Simulation summary

Compound & Space group & Case & Method & Remark & Result \\
\hline
Lu10CuAu & #139 & +2.4% strain along [001], no Poisson relaxation & PET-OMAD-S (machine-learned potential) & - & strain energy Es 3.108 meV/atom; tension-positive uniaxial stress 1.668 GPa \\
Sn7Si & #160 & +1.5% (11-20) biaxial strain & GFN1-xTB (tight binding) & - & strain energy Es 3.995 meV/atom; average in-plane stress (σxx + σyy)/2 (tensile > 0) 1.346 GPa \\
LuScIn4S8 & #12 & -2% (010) biaxial strain & PET-OMAD-S (machine-learned potential) & - & strain energy Es 4.047 meV/atom; average in-plane stress (σxx + σyy)/2 (tensile > 0) -1.319 GPa \\
4H-ZnS & - & +2.4% (0001) biaxial strain & Stillinger-Weber (force field) & - & strain energy Es 6.558 meV/atom; average in-plane stress (σxx + σyy)/2 (tensile > 0) 2.312 GPa \\
Al4PAs2Sb & #111 & +2.4% [110] uniaxial strain & PBEsol & - & strain energy Es 4.012 meV/atom; tension-positive uniaxial stress 2.260 GPa \\
hexagonal CdS & - & +2% strain along [0001], no Poisson relaxation & r²SCAN & - & strain energy Es 2.945 meV/atom; tension-positive uniaxial stress 1.842 GPa \\
ZnAl4Sb4S & R3m & +3.38% shear strain between [0001] and [1-100] & LDA & - & strain energy Es 2.565 meV/atom; tangential stress 0.905 GPa \\
Ba4SrAu2S7O & Cm & -1.5% biaxial strain in the (100) plane & r²SCAN & - & strain energy Es 2.188 meV/atom; average in-plane stress (σxx + σyy)/2 (tensile > 0) -0.908 GPa \\
Al4P2AsSb & #38 & +0.75% (001) biaxial strain & r²SCAN & - & strain energy Es 0.955 meV/atom; average in-plane stress (σxx + σyy)/2 (tensile > 0) 0.877 GPa \\
Be3Zn3S5Se & #156 & +2% (0001) biaxial strain & r²SCAN & - & strain energy Es 7.292 meV/atom; average in-plane stress (σxx + σyy)/2 (tensile > 0) 3.238 GPa \\
cubic Laves phase ZrCo2 & - & +1.6% strain along [001], no Poisson relaxation & EAM (force field) & - & strain energy Es 2.442 meV/atom; tension-positive uniaxial stress 3.467 GPa \\
face-centered cubic Au & - & +3% (111) biaxial strain & N12 & doubtful & strain energy Es 11.40 meV/atom \\
Mg2SiO4 & #36 & +2.4% equibiaxial strain in (001), other strain components zero & r²SCAN & - & strain energy Es 12.62 meV/atom; average in-plane stress (σxx + σyy)/2 (tensile > 0) 8.823 GPa \\
orthorhombic Sb2Se3 & - & +2% [001] uniaxial strain & r²SCAN+D3(BJ) & - & strain energy Es 1.035 meV/atom; tension-positive uniaxial stress 0.578 GPa \\
zinc-blende AlN & - & -1% (001) biaxial strain & SCAN & - & strain energy Es 2.124 meV/atom; average in-plane stress (σxx + σyy)/2 (tensile > 0) -3.243 GPa \\
chalcopyrite-type ZnSnSb2 & - & +3.6% (001) biaxial strain & LDA & - & strain energy Es 16.92 meV/atom; average in-plane stress (σxx + σyy)/2 (tensile > 0) 2.439 GPa \\
Cs3TlF4 & #160 & +1% (0001) biaxial strain & optB88-vdW & - & strain energy Es 0.476 meV/atom; average in-plane stress (σxx + σyy)/2 (tensile > 0) 0.319 GPa \\
MgSe & #136 & shear strain of +3.38% between the [001] and [110] directions & r²SCAN & - & strain energy Es 1.442 meV/atom; tangential stress 0.504 GPa \\
beta-TeO3 & - & +1.6% strain along [0001], no Poisson relaxation & r²SCAN & - & strain energy Es 2.448 meV/atom; tension-positive uniaxial stress 4.764 GPa \\
Hg4ZnSe2Te3 & #160 & -3% (11-20) biaxial strain & PBEsol & - & strain energy Es 11.95 meV/atom; average in-plane stress (σxx + σyy)/2 (tensile > 0) -2.105 GPa \\
Mg3HgS4 & #215 & -2.25% [001] uniaxial strain & PET-OMAD-S (machine-learned potential) & - & strain energy Es 0.896 meV/atom; tension-positive uniaxial stress -0.534 GPa \\
Rb2LiIrBr6 & P-3m1 & +1.2% biaxial strain in the (11-20) plane & rev-vdW-DF2 & - & strain energy Es 0.829 meV/atom; average in-plane stress (σxx + σyy)/2 (tensile > 0) 0.360 GPa \\
Zr2Co2Ag & #71 & +1.5% equibiaxial strain in (001), other strain components zero & PET-OMat-S (machine-learned potential) & - & strain energy Es 6.914 meV/atom; average in-plane stress (σxx + σyy)/2 (tensile > 0) 4.291 GPa \\
Co2B & #140 & +1.6% equibiaxial strain in (001), other strain components zero & MACE-MPA-0 (machine-learned potential) & - & strain energy Es 7.490 meV/atom; average in-plane stress (σxx + σyy)/2 (tensile > 0) 8.372 GPa \\